Relaxed structures from a DFT study of Tl on Si's site at the perfect 60° dislocation in Si (Fd-3m)

They can include metastable forms and reference structures, such as a clean host or a free molecule. Learned potentials proposed many of the starting structures, and made any amorphous part.

The defect in the dipole's cell (Si575Tl, charge -1), relaxed in r2SCAN:
576
Lattice="18.2425 -18.9558 -1.0481 21.6862 18.9558 0.6063 0 0 15.3992" pbc="T T T"
Si 23.825 -0.409 -0.183
Si 25.962 0.443 -0.194
Si 17.627 -2.766 -0.061
Si 19.82 -16.203 0.008
Si 22.106 -15.403 0.021
Si 22.26 -5.928 0.049
Si 15.477 -3.601 0.007
Si 22.107 -3.562 -0.034
Si 24.316 -2.744 -0.015
Si 15.48 -15.433 0.064
Si 15.635 -13.082 0.133
Si 22.273 -13.035 0.07
Si 17.841 -12.251 0.087
Si 24.546 -12.272 0.111
Si 17.889 -9.892 0.105
Si 24.591 -9.877 0.108
Si 20.1 -9.087 0.081
Si 13.5 -6.835 0.144
Si 20.049 -6.725 0.05
Si 26.842 -6.651 0.122
Si 15.641 -5.953 0.086
Si 29.095 -3.305 0.14
Si 11.299 -3.181 0.142
Si 13.541 -9.152 0.173
Si 26.846 -9.077 0.167
Si 29.095 -5.76 0.185
Si 11.343 -9.88 0.341
Si 31.537 -2.633 0.349
Si 10.894 -0.933 0.33
Si 32.227 -0.323 0.444
Si 9.127 -6.142 0.481
Si 38.792 -0.429 0.509
Si 34.501 0.402 0.513
Si 6.913 -6.783 0.603
Si 9.144 -3.857 0.586
Si 34.946 2.736 0.727
Si 5.005 -2.729 0.754
Si 30.792 3.844 0.895
Si 33.023 6.77 0.878
Si 5.444 -0.4 0.968
Si 7.716 0.316 1.038
Si 1.143 0.41 0.971
Si 30.808 6.129 1
Si 8.405 2.623 1.133
Si 28.6 9.866 1.14
Si 29.044 0.917 1.15
Si 28.637 3.166 1.339
Si 10.845 3.291 1.341
Si 10.845 5.744 1.296
Si 26.436 6.821 1.336
Si 13.091 9.063 1.314
Si 26.401 9.14 1.308
Si 24.324 13.105 1.347
Si 17.669 5.868 1.433
Si 24.295 5.937 1.395
Si 19.902 6.525 1.438
Si 13.099 6.636 1.359
Tl 19.832 9.063 1.403
Si 15.349 9.861 1.374
Si 22.21 9.944 1.368
Si 15.389 12.256 1.37
Si 22.135 12.27 1.392
Si 17.665 13.012 1.411
Si 24.478 15.444 1.417
Si 15.605 2.695 1.495
Si 22.311 2.738 1.541
Si 17.803 3.518 1.514
Si 24.458 3.583 1.475
Si 17.828 15.382 1.46
Si 20.115 16.183 1.473
Si 13.97 -0.474 1.675
Si 20.54 -0.415 1.727
Si 16.106 0.366 1.663
Si 22.719 0.399 1.734
Si 27.184 -0.293 1.755
Si 18.755 -15.401 1.944
Si 18.757 -3.571 1.88
Si 25.545 -3.501 1.943
Si 14.372 -2.82 1.927
Si 20.941 -2.763 1.869
Si 16.519 -16.239 1.967
Si 18.927 -13.041 2.001
Si 21.166 -12.24 1.996
Si 21.218 -9.872 2.005
Si 16.795 -9.099 2.035
Si 23.455 -9.083 2.022
Si 16.738 -6.746 2.012
Si 23.419 -6.703 1.985
Si 18.922 -5.931 1.967
Si 25.654 -5.886 2.022
Si 12.361 -3.915 2.047
Si 27.784 -2.608 2
Si 14.575 -12.262 2.066
Si 14.612 -9.926 2.094
Si 27.971 -9.922 2.11
Si 30.228 -6.621 2.136
Si 12.434 -6.195 2.122
Si 32.518 -5.881 2.244
Si 10.239 -9.164 2.305
Si 32.637 -3.494 2.281
Si 34.985 -2.759 2.345
Si 31.167 0.715 2.264
Si 10.229 -6.864 2.366
Si 35.497 -0.429 2.433
Si 8.127 -2.951 2.548
Si 37.768 0.38 2.453
Si 5.866 -5.962 2.553
Si 5.94 -3.635 2.647
Si 33.953 3.617 2.668
Si 10.848 -0.9 2.776
Si 31.75 2.939 2.761
Si 34.054 5.946 2.773
Si 2.187 -0.398 2.898
Si 4.477 0.406 2.936
Si 8.57 -0.669 2.958
Si 4.952 2.743 2.994
Si 29.715 6.829 2.976
Si 29.702 9.131 3.036
Si 7.299 3.464 3.059
Si 7.42 5.855 3.093
Si 27.549 6.051 3.242
Si 9.709 6.597 3.197
Si 11.958 9.9 3.22
Si 12.151 2.623 3.323
Si 14.293 5.879 3.306
Si 16.529 6.696 3.342
Si 23.184 6.733 3.313
Si 16.449 9.083 3.342
Si 23.179 9.094 3.298
Si 25.342 9.933 3.25
Si 25.347 12.263 3.257
Si 21.009 13.022 3.327
Si 25.557 2.798 3.418
Si 14.396 3.492 3.384
Si 27.643 3.726 3.371
Si 21.018 5.863 3.378
Si 18.75 12.253 3.366
Si 21.186 15.383 3.388
Si 23.431 16.221 3.37
Si 12.691 0.303 3.503
Si 18.993 2.742 3.46
Si 21.192 3.521 3.471
Si 18.633 9.919 3.462
Si 17.222 -0.431 3.632
Si 19.384 0.397 3.624
Si 23.928 -0.396 3.683
Si 26.093 0.489 3.684
Si 22.11 -3.556 3.815
Si 17.635 -2.772 3.796
Si 24.326 -2.743 3.837
Si 19.82 -16.197 3.859
Si 15.465 -15.431 3.899
Si 22.102 -15.395 3.87
Si 22.27 -13.03 3.919
Si 17.839 -12.252 3.934
Si 20.099 -9.086 3.928
Si 20.05 -6.721 3.896
Si 15.641 -5.96 3.942
Si 22.262 -5.924 3.896
Si 15.488 -3.606 3.852
Si 11.223 -3 3.856
Si 15.629 -13.077 3.97
Si 24.543 -12.268 3.958
Si 17.889 -9.892 3.953
Si 24.589 -9.876 3.956
Si 26.844 -9.078 4.015
Si 13.513 -6.874 4.049
Si 26.837 -6.653 3.97
Si 29.087 -5.763 4.031
Si 29.078 -3.312 3.981
Si 13.546 -9.184 4.053
Si 11.34 -9.903 4.197
Si 31.503 -2.638 4.187
Si 32.057 -0.301 4.205
Si 9.14 -6.096 4.32
Si 34.401 0.413 4.321
Si 6.927 -6.755 4.446
Si 9.138 -3.797 4.412
Si 38.804 -0.43 4.365
Si 5.014 -2.748 4.621
Si 34.921 2.738 4.558
Si 33.014 6.745 4.735
Si 1.132 0.419 4.817
Si 30.8 3.786 4.77
Si 5.535 -0.424 4.857
Si 30.8 6.084 4.862
Si 7.879 0.288 4.975
Si 8.432 2.624 4.994
Si 28.623 9.892 4.994
Si 26.426 6.859 5.134
Si 26.425 9.171 5.143
Si 10.856 3.295 5.2
Si 10.847 5.745 5.15
Si 24.293 5.948 5.233
Si 13.096 6.635 5.21
Si 13.06 9.061 5.18
Si 15.304 9.857 5.24
Si 22.043 9.877 5.215
Si 22.096 12.238 5.245
Si 15.387 12.254 5.227
Si 24.307 13.063 5.208
Si 15.615 2.725 5.342
Si 28.715 2.986 5.325
Si 24.447 3.59 5.33
Si 17.675 5.909 5.283
Si 19.887 6.711 5.276
Si 19.821 9.083 5.282
Si 17.654 13.053 5.277
Si 17.823 15.408 5.327
Si 24.471 15.417 5.28
Si 20.114 16.187 5.323
Si 22.312 2.724 5.399
Si 17.83 3.541 5.364
Si 13.846 -0.504 5.498
Si 16.012 0.376 5.498
Si 20.553 -0.418 5.558
Si 22.724 0.391 5.561
Si 18.762 -3.574 5.734
Si 20.944 -2.764 5.719
Si 27.246 -0.319 5.678
Si 16.503 -16.231 5.81
Si 18.747 -15.402 5.793
Si 21.162 -12.242 5.847
Si 23.414 -6.707 5.836
Si 18.93 -5.932 5.818
Si 12.294 -3.739 5.81
Si 25.54 -3.511 5.796
Si 14.38 -2.812 5.764
Si 18.922 -13.042 5.851
Si 14.594 -12.275 5.921
Si 21.212 -9.874 5.855
Si 16.803 -9.096 5.886
Si 23.449 -9.087 5.871
Si 16.747 -6.743 5.862
Si 12.39 -6.063 5.939
Si 25.648 -5.893 5.874
Si 27.785 -2.638 5.858
Si 14.633 -9.95 5.954
Si 27.959 -9.919 5.966
Si 30.222 -6.613 5.986
Si 10.252 -9.144 6.149
Si 32.512 -5.867 6.09
Si 32.633 -3.474 6.124
Si 10.225 -6.841 6.207
Si 34.975 -2.734 6.197
Si 31.369 0.658 6.221
Si 35.454 -0.403 6.251
Si 37.747 0.388 6.284
Si 5.882 -5.959 6.407
Si 8.186 -2.951 6.421
Si 29.09 0.885 6.404
Si 5.982 -3.628 6.512
Si 33.998 3.629 6.53
Si 31.813 2.939 6.633
Si 34.073 5.953 6.628
Si 2.167 -0.395 6.727
Si 4.437 0.415 6.746
Si 4.949 2.746 6.835
Si 29.709 6.85 6.816
Si 8.77 -0.727 6.916
Si 7.296 3.478 6.9
Si 7.416 5.864 6.938
Si 29.717 9.15 6.884
Si 9.704 6.603 7.046
Si 27.574 3.893 7.136
Si 27.502 6.175 7.059
Si 23.139 9.088 7.136
Si 11.941 9.906 7.078
Si 25.328 9.91 7.086
Si 25.362 12.248 7.114
Si 12.153 2.593 7.181
Si 14.395 3.484 7.237
Si 14.283 5.87 7.158
Si 21.012 5.918 7.208
Si 16.517 6.689 7.195
Si 23.197 6.733 7.166
Si 16.475 9.07 7.158
Si 18.72 9.855 7.195
Si 18.764 12.228 7.185
Si 21.006 13.025 7.179
Si 21.178 15.385 7.236
Si 23.416 16.223 7.213
Si 18.999 2.748 7.311
Si 25.56 2.796 7.254
Si 21.184 3.554 7.3
Si 17.224 -0.419 7.446
Si 12.754 0.278 7.426
Si 23.828 -0.413 7.524
Si 19.4 0.4 7.454
Si 25.962 0.444 7.507
Si 17.629 -2.761 7.639
Si 19.818 -16.202 7.707
Si 22.104 -15.404 7.72
Si 22.259 -5.928 7.748
Si 15.48 -3.597 7.707
Si 22.107 -3.562 7.666
Si 24.317 -2.747 7.689
Si 15.48 -15.429 7.764
Si 15.636 -13.079 7.833
Si 22.27 -13.036 7.77
Si 24.543 -12.273 7.81
Si 17.841 -12.25 7.787
Si 17.89 -9.891 7.805
Si 24.581 -9.879 7.807
Si 20.1 -9.087 7.781
Si 13.503 -6.832 7.844
Si 20.048 -6.724 7.75
Si 26.837 -6.652 7.82
Si 15.644 -5.95 7.786
Si 29.091 -3.303 7.839
Si 11.3 -3.179 7.842
Si 13.55 -9.15 7.874
Si 26.832 -9.078 7.866
Si 29.089 -5.757 7.885
Si 11.354 -9.88 8.041
Si 31.531 -2.628 8.048
Si 10.894 -0.931 8.03
Si 32.226 -0.318 8.143
Si 9.129 -6.142 8.181
Si 38.791 -0.424 8.209
Si 34.497 0.418 8.213
Si 6.914 -6.783 8.303
Si 9.145 -3.856 8.286
Si 34.945 2.747 8.427
Si 4.988 -2.748 8.454
Si 30.795 3.843 8.594
Si 33.026 6.771 8.578
Si 5.433 -0.413 8.667
Si 7.709 0.309 8.737
Si 1.142 0.411 8.671
Si 30.812 6.128 8.699
Si 29.045 0.916 8.85
Si 8.399 2.618 8.832
Si 28.6 9.867 8.839
Si 28.64 3.164 9.038
Si 10.842 3.288 9.041
Si 10.84 5.742 8.995
Si 26.436 6.819 9.036
Si 13.079 9.061 9.013
Si 26.398 9.138 9.008
Si 24.3 13.065 9.047
Si 17.678 5.915 9.132
Si 24.292 5.94 9.094
Si 13.092 6.634 9.059
Si 19.891 6.711 9.131
Si 19.833 9.076 9.1
Si 15.339 9.86 9.073
Si 22.048 9.876 9.074
Si 22.093 12.236 9.093
Si 15.387 12.258 9.07
Si 17.663 13.025 9.111
Si 24.455 15.417 9.116
Si 15.625 2.727 9.195
Si 22.31 2.748 9.241
Si 17.834 3.549 9.215
Si 24.459 3.586 9.174
Si 17.825 15.396 9.16
Si 20.114 16.189 9.173
Si 13.978 -0.457 9.374
Si 20.542 -0.414 9.427
Si 16.117 0.389 9.363
Si 22.719 0.404 9.435
Si 27.185 -0.293 9.455
Si 18.755 -15.399 9.644
Si 18.758 -3.568 9.58
Si 25.546 -3.506 9.642
Si 14.378 -2.807 9.626
Si 20.942 -2.762 9.569
Si 16.518 -16.236 9.667
Si 18.927 -13.04 9.701
Si 21.165 -12.239 9.696
Si 21.216 -9.872 9.706
Si 16.798 -9.098 9.737
Si 23.452 -9.083 9.724
Si 16.739 -6.744 9.712
Si 23.418 -6.703 9.685
Si 18.923 -5.929 9.667
Si 25.653 -5.889 9.723
Si 12.367 -3.906 9.745
Si 27.783 -2.608 9.7
Si 14.576 -12.261 9.767
Si 14.616 -9.925 9.796
Si 27.958 -9.923 9.804
Si 30.222 -6.619 9.832
Si 12.438 -6.188 9.821
Si 32.513 -5.877 9.941
Si 10.248 -9.162 10
Si 32.633 -3.489 9.977
Si 34.977 -2.741 10.036
Si 31.167 0.715 9.966
Si 10.234 -6.862 10.065
Si 35.493 -0.415 10.128
Si 8.125 -2.952 10.246
Si 37.767 0.384 10.152
Si 5.865 -5.964 10.251
Si 5.938 -3.637 10.347
Si 33.954 3.62 10.371
Si 10.847 -0.897 10.475
Si 31.751 2.939 10.462
Si 34.055 5.949 10.475
Si 2.187 -0.4 10.596
Si 4.475 0.404 10.635
Si 8.569 -0.67 10.658
Si 4.95 2.741 10.693
Si 29.717 6.828 10.674
Si 29.713 9.131 10.728
Si 7.296 3.463 10.758
Si 7.417 5.854 10.792
Si 27.55 6.049 10.941
Si 9.705 6.596 10.896
Si 11.94 9.902 10.91
Si 25.31 9.935 10.927
Si 12.151 2.624 11.022
Si 14.287 5.878 11.005
Si 16.522 6.694 11.045
Si 23.189 6.73 11.021
Si 16.478 9.075 11.008
Si 23.134 9.086 10.999
Si 18.723 9.858 11.006
Si 18.767 12.231 11.034
Si 25.344 12.262 10.959
Si 21.011 13.028 11.03
Si 25.559 2.798 11.117
Si 14.398 3.495 11.084
Si 21.179 3.557 11.147
Si 27.646 3.724 11.069
Si 21.004 5.918 11.069
Si 21.186 15.389 11.087
Si 23.43 16.218 11.071
Si 12.691 0.305 11.202
Si 18.995 2.748 11.162
Si 17.224 -0.424 11.33
Si 19.388 0.4 11.323
Si 23.932 -0.403 11.376
Si 26.094 0.488 11.383
Si 22.111 -3.557 11.515
Si 17.636 -2.767 11.495
Si 24.329 -2.748 11.535
Si 19.82 -16.197 11.558
Si 15.464 -15.431 11.6
Si 22.102 -15.395 11.569
Si 22.27 -13.03 11.619
Si 17.839 -12.253 11.634
Si 20.1 -9.087 11.63
Si 20.05 -6.722 11.596
Si 15.642 -5.957 11.641
Si 22.263 -5.924 11.597
Si 15.49 -3.602 11.552
Si 11.223 -2.998 11.555
Si 15.629 -13.078 11.671
Si 24.543 -12.268 11.658
Si 17.889 -9.892 11.655
Si 24.589 -9.876 11.656
Si 26.844 -9.079 11.715
Si 13.514 -6.872 11.748
Si 26.838 -6.654 11.67
Si 29.087 -5.764 11.73
Si 29.079 -3.313 11.68
Si 13.546 -9.182 11.753
Si 11.34 -9.903 11.897
Si 31.503 -2.638 11.888
Si 32.057 -0.301 11.905
Si 9.14 -6.095 12.017
Si 34.401 0.413 12.023
Si 6.928 -6.755 12.143
Si 9.139 -3.797 12.11
Si 38.803 -0.43 12.063
Si 5.014 -2.748 12.321
Si 34.921 2.737 12.261
Si 33.014 6.745 12.437
Si 1.132 0.419 12.515
Si 30.8 3.786 12.47
Si 5.534 -0.424 12.557
Si 30.8 6.084 12.562
Si 7.878 0.288 12.674
Si 8.432 2.624 12.692
Si 28.623 9.892 12.672
Si 10.847 5.746 12.849
Si 26.425 6.858 12.829
Si 13.06 9.062 12.848
Si 26.425 9.17 12.812
Si 10.855 3.295 12.899
Si 24.293 5.946 12.944
Si 13.095 6.636 12.91
Si 19.821 9.082 12.922
Si 15.303 9.858 12.908
Si 22.044 9.877 12.935
Si 22.095 12.237 12.947
Si 15.387 12.255 12.917
Si 17.655 13.051 12.948
Si 24.307 13.062 12.91
Si 15.614 2.725 13.043
Si 28.715 2.985 13.025
Si 24.448 3.588 13.028
Si 17.675 5.91 12.985
Si 19.887 6.711 12.993
Si 17.823 15.407 12.996
Si 24.471 15.417 12.981
Si 20.114 16.187 13.021
Si 22.312 2.724 13.071
Si 17.83 3.541 13.067
Si 13.845 -0.504 13.197
Si 16.012 0.376 13.198
Si 22.724 0.39 13.241
Si 20.553 -0.418 13.257
Si 18.762 -3.575 13.433
Si 20.944 -2.765 13.418
Si 27.247 -0.321 13.378
Si 16.504 -16.234 13.51
Si 18.747 -15.404 13.493
Si 21.163 -12.243 13.547
Si 23.415 -6.708 13.536
Si 18.93 -5.932 13.518
Si 12.293 -3.739 13.509
Si 25.542 -3.512 13.496
Si 14.38 -2.812 13.464
Si 18.923 -13.044 13.551
Si 14.593 -12.276 13.622
Si 21.215 -9.875 13.556
Si 16.801 -9.097 13.586
Si 23.453 -9.088 13.573
Si 16.747 -6.743 13.562
Si 12.388 -6.064 13.638
Si 25.651 -5.895 13.575
Si 27.787 -2.64 13.559
Si 14.63 -9.951 13.654
Si 27.972 -9.918 13.661
Si 30.227 -6.614 13.683
Si 10.243 -9.144 13.845
Si 32.516 -5.871 13.787
Si 32.637 -3.479 13.821
Si 10.222 -6.841 13.905
Si 34.984 -2.753 13.887
Si 35.458 -0.417 13.945
Si 31.368 0.657 13.923
Si 37.748 0.384 13.984
Si 5.884 -5.957 14.105
Si 8.189 -2.95 14.119
Si 29.09 0.884 14.104
Si 5.986 -3.626 14.211
Si 33.998 3.625 14.233
Si 31.811 2.939 14.334
Si 34.072 5.951 14.329
Si 2.167 -0.395 14.426
Si 4.437 0.418 14.446
Si 4.951 2.748 14.534
Si 29.706 6.85 14.514
Si 8.771 -0.726 14.615
Si 7.299 3.479 14.6
Si 7.419 5.865 14.637
Si 29.705 9.15 14.575
Si 9.708 6.604 14.745
Si 18.629 9.91 14.741
Si 27.571 3.894 14.834
Si 27.501 6.177 14.758
Si 16.443 9.078 14.823
Si 23.188 9.095 14.834
Si 11.959 9.905 14.769
Si 25.362 9.909 14.762
Si 25.366 12.249 14.814
Si 12.152 2.591 14.879
Si 14.391 3.481 14.937
Si 14.289 5.87 14.857
Si 21.024 5.865 14.903
Si 16.524 6.692 14.898
Si 23.193 6.735 14.874
Si 18.747 12.244 14.854
Si 21.003 13.018 14.881
Si 21.177 15.379 14.934
Si 23.415 16.224 14.913
Si 18.997 2.743 15.013
Si 25.559 2.794 14.954
Si 21.196 3.52 14.977
Si 17.221 -0.425 15.145
Si 12.754 0.276 15.126
Si 19.397 0.396 15.153
